First-principles data

compound, case, functional, "nearest-neighbour Cu–O distance, charge state +4 [Å]", displacement of Cu from the lattice site in charge state +4 [Å], "nearest-neighbour Cu–O distance, charge state +2 [Å]", displacement of Cu from the lattice site in charge state +2 [Å], "nearest-neighbour Cu–O distance, charge state -2 [Å]", displacement of Cu from the lattice site in charge state -2 [Å]
ferroelectric LiTaO3, Ta-site Cu, DD-RSH-CAM, 1.83, 0.74, 1.80, 0.56, 1.95, 0.08